NaInGeTe4 (I-4) was studied in r²SCAN+rVV10 with independent particles and HSE06's gap, where absorption reaches 1 per μm (remark: by direct transitions alone, 0.66 eV above the indirect gap), where its photon energy at which the absorption coefficient reaches 1 μm⁻¹ equals 2.23 eV.

Ca2NBr (R-3m) was studied in r²SCAN with independent particles and HSE06's gap, where absorption reaches 1 per μm, where its photon energy at which the absorption coefficient reaches 1 μm⁻¹ equals 3.57 eV.

Within r²SCAN+rVV10 with independent particles and HSE06's gap, where absorption reaches 1 per μm, monoclinic InBr3 (indium bromide) (C2/m) (remark: by direct transitions alone, 0.18 eV above the indirect gap) is found to have a photon energy at which the absorption coefficient reaches 1 μm⁻¹ of 3.86 eV.

Within r²SCAN+rVV10 with independent particles and r²SCAN+rVV10's gap, where absorption reaches 1 per μm, trigonal MgGe2Se2 (P-3m1) is found to have a photon energy at which the absorption coefficient reaches 1 μm⁻¹ of 0.23 eV.